Calculated properties

gas-phase reaction ZrCl3(OiPr) → ZrHCl3 + Me2CO; PBE0-D3(BJ) (remark: not checked against measurements); ΔH(298 K) of reaction 262.0 kJ/mol; ΔS(298 K, 1 bar) for the reaction 162 J/(mol K)
Si-terminated bare CoSi2(111) surface (outermost trilayer Si-Co-Si), surface Si atom (bonded to 2 Co and Si, and to 2 O of the adsorbate; 1.3 Å below the adsorbate-free surface's top heavy atom) beside reacted O3 (split into 2 × O (on Si) and O (on Co and Si)), coverage 0.91 per nm²; r2SCAN ΔSCF on r2SCAN+rVV10 geometries (remark: its lab check passed, but had no case like this; other products may be lower); Si 2p3/2 BE (vs. EF, one-point calibration to experiment) 100.75 eV; Si 2p3/2 CLS relative to the substrate component 1.36 eV; initial-state contribution to the substrate-referenced silicon 2p3/2 binding-energy shift 1.07 eV; relaxation contribution to the Si 2p3/2 chemical shift with respect to the substrate peak 0.29 eV
one Zn atom on free-standing monolayer 1H-WSe2 with two neighbouring empty Se columns, where it lands; r2SCAN+rVV10 (remark: this method missed its lab check); atom-to-midplane distance of the sheet 1.62 Å
TiN (100), bare, reaction [C6H6N]* + Mo(C6H6)2 → [C6H6N]Mo(C6H6)* + C6H6 at a full inhibitor layer of aniline (bound by aniline → C6H6N* + ½ H2; 4.5 per nm²), less one molecule per cell,, 1.78 nm² cell; r2SCAN+rVV10 (remark: not checked against measurements; a structure isn't fully relaxed; other bonds change too); reaction energy between isolated reactants and isolated products 1.38 eV
a-Ta2O5 (4.7 OH/nm²), reaction O-H* + HfCl4 → O-HfCl3* + HCl at a full inhibitor layer of (dimethylamino)trimethylsilane (bound by SiMe3(NMe2) + H* → SiC3H9* + C2H7N; 3.9 per nm²), less one molecule per cell,, 1.27 nm² cell, gas at 10 Pa; transition-state theory on rev-vdW-DF2//r2SCAN+rVV10 (remark: not checked against measurements; one patch of a glass that a learned potential made; the slab has a lower form; with estimated vibrations); log10(r_net / s⁻¹) per site at 150 °C, competing reactions neglected -4.3; log10(r_net / s⁻¹) per site at 250 °C, competing reactions neglected -3.6; log10(r_net / s⁻¹) per site at 350 °C, competing reactions neglected -3.1
α-cristobalite SiO2(101) with 4.9 F per nm², etch step (*O)2SiF2 + FNO(g) → (*O)SiF3 + *ONO (FNO breaking the Si-O back bond; once the site has reacted with 1 HF), 1.63 nm² cell; r2SCAN+rVV10; length of the new silicon–fluorine bond in the reaction product 1.57 Å; length of the new oxygen–nitrogen bond in the reaction product 1.69 Å
superlattice of alternating rutile TiO2 and ZrO2 layers in the (101) orientation, 2 and 1 cation planes in turn, stress-free, space group P21/c, the ideal rutile cell's axes; PBEsol on r2SCAN+rVV10 geometries (remark: this method missed its lab check; the rutile cell can't hold a distortion that may lower it); aa component of the electronic dielectric tensor 6.26; ε^∞_bb 6.47; ε∞ along c 7.28
pristine Ir(111), N atom (bonded to N and C, and to Ir of the surface) of intact adsorbed benzotriazole, coverage 0.98 per nm²; r2SCAN on r2SCAN+rVV10 geometries; ground-state Bader charge of N -0.65 e; q_Bader(N) with the core hole (hole charge included) -0.81 e; Bader electron gain ΔN of the adsorbate in response to core ionization (overestimates the transferred charge) 0.91
free pair of neutral potassium and platinum atoms, lowest electronic state found, relative to the separate atoms; scalar-relativistic PBE0 (remark: not checked against measurements); potential energy of interaction with the atoms 0.7 Å apart 657.5 eV; potential energy of interaction with the atoms 0.8 Å apart 388.5 eV; potential energy of interaction with the atoms 0.9 Å apart 234.2 eV
(100) surface of silicon, initially bare with p(2×2) buckled dimers, after addition of 10.2 chlorine atoms per square nanometer, one impact of a neutral 25 eV Ar atom, incident along the normal, aimed at a point 0.1 Å from the highest Si atom, on a line that passes 1.85 Å from Cl 1.0 Å above the top and 0.10 Å from Si at the top, slab at 0 K, at the moment of the greatest force on the projectile; RPBE on r2SCAN geometries (remark: not checked against measurements; one trajectory, not a mean); PE vs. resting slab + distant projectile 15.73 eV
NH2/NH-terminated β-Si3N4(0001) with 6.0 NH2 nm⁻² and 6.0 NH nm⁻², surface N atom (bonded to 2 H and Si, and to Hf of the adsorbate; donating an H bond to N; level with the adsorbate-free surface's top heavy atom) beside intact adsorbed HfCl4, coverage 0.67 per nm²; r2SCAN on r2SCAN+rVV10 geometries; ground-state Bader charge of N -1.66 e; q_Bader(N) with the core hole (hole charge included) -1.47 e
Rh(C2H4)2Cp adsorbed on Rh(111); rev-vdW-DF2 (remark: this method missed its lab check); formation energy (against Rh(C2H4)2Cp(g)) -1.41 eV; energy of formation from Rh(s), CH4(g) and H2(g) 8.99 eV
amorphous Al2O3 with 7.2 OH per nm², reacted CF2 (turned into CH2F2O (with H2O from the slab, with no bond to the surface)), coverage 0.90 per nm²; r2SCAN on r2SCAN+rVV10 geometries (remark: one small patch, and a learned potential made the glass; the surface is metastable, as it has a lower form; other products may be lower); adsorption-induced vacuum level shift ΔE_vac (relative to the surface without adsorbate) -0.24 eV
a-In–Ga–Zn–O with cation ratio In:Ga:Zn = 2:1:1, O atom (bonded to 2 In and 1 Ga; 2.78 Å from the defect) at interstitial H (charge -1; as a hydroxyl; nearest metals In at 2.8 Å, In at 2.8 Å, In at 2.9 Å, In at 3.0 Å and In at 3.1 Å); LAK on r2SCAN geometries (remark: such values missed their lab check; a learned potential made the glass; it may ionize in a larger cell; metals trap two of the electrons, and in HSE06 such forms are almost never as stable as charge +1; includes a lasting rearrangement of the glass); ¹⁷O NMR quadrupolar coupling parameter C_Q 4.98 MHz
electron-attachment-induced fragmentation of vapor-phase SiFBr into SiBr⁻ and neutral F; PBE0-D3(BJ)//ωB97X-D3(BJ) (remark: not checked against measurements); reaction threshold energy from thermochemistry at 0 K 4.64 eV
clean Ge(001)-2×1, reaction Si (adatom) + Ge (top layer) → Si (top layer) + Ge (adatom) (an adatom's exchange into the top layer), 2.56 nm² cell; RPBE//r2SCAN+rVV10 (remark: not checked against measurements); ΔE_rxn -0.20 eV; reaction energy for forming the product at the most favorable site found -0.32 eV